uncovered (111) face of iridium, C atom (bonded to 3 F, and to Ir of the surface) of intact adsorbed CF3, coverage 0.98 × 10¹⁴ cm⁻² / r²SCAN ΔSCF on r²SCAN+rVV10 geometries (remark: not checked against measurements) / work-function-corrected C 1s binding energy shift vs. C with 4 bonded H neighbours in CH4 vapour (Φ of the adsorbate-free surface added) 4.00 eV / initial-state C 1s binding energy shift (vs. C bound to 4 H in gaseous CH4, work function of the adsorbate-free surface added) 7.32 eV / final-state (FS) term of the C 1s CLS (ref. C bound to 4 H in CH4 gas, adsorbate-free surface WF added) -3.32 eV
low-cristobalite SiO2(101) with surface Si–CH3 species at an areal density of 4.9 nm⁻², C atom (in C4F6; bonded to 2 C and F) of reacted hexafluorobutadiene (turned into C5H3F6 (with CH3 from the slab, on Si)), coverage 0.61 × 10¹⁴ cm⁻² / r²SCAN ΔSCF on r²SCAN+rVV10 geometries (remark: not checked against measurements; other products may be lower) / core-level C 1s binding-energy shift (relative to C bonded to 2 C and F in gaseous C4F6) -1.58 eV / initial-state part of the C 1s shift (relative to C bonded to 2 C and F in gaseous C4F6) -0.62 eV / final-state (screening) part of the C 1s shift (relative to C bonded to 2 C and F in gaseous C4F6) -0.96 eV